Simulation summary

Calculations on the reaction AlCl* + F* + SiCl4(g) → AlCl2* + SiFCl3(g) at a top Al atom (originally bonded to 2 O and 2 F) on amorphous Al2O3 (7.2 F nm⁻²) (surface area of 1.11 nm² per cell) with rev-vdW-DF2//r2SCAN+rVV10 (remark: not checked against measurements; a state may be metastable; one patch of a glass that a learned potential made; the surface is metastable, as it has a lower form) yield a reaction energy of the ligand's uptake of -0.16 eV.
With rev-vdW-DF2//r2SCAN+rVV10, we obtain for the reaction AlH2* + F* + H2(g) → AlH3* + HF(g) at a top Al atom (originally bonded to 5 F) on 5-coordinate surface site on α-AlF3(01-12) (surface area of 1.92 nm² per cell) (remark: not checked against measurements) a reaction energy of the ligand's uptake of 2.17 eV.